DFT results

Task: estimate the r²SCAN on r²SCAN+rVV10 geometries result for reacted GaMe3 (split into C2H6Ga (on O) and CH3 (on Si)) on amorphous SiO2 bearing 4.1 silicon-bound CH3 groups per square nanometer (coverage 0.69 per nm²) (remark: one small patch, and a learned potential made the glass; other products may be lower).
Answer: vacuum level (VL) shift due to the adsorbate, referenced to the adsorbate-free surface -0.28 eV

Q: What does r²SCAN on r²SCAN+rVV10 geometries give for intact adsorbed SF6 on bare α-Al2O3(0001) (coverage 0.73 per nm²)?
A: The vacuum level (VL) shift due to the adsorbate, referenced to the adsorbate-free surface is -0.45 eV.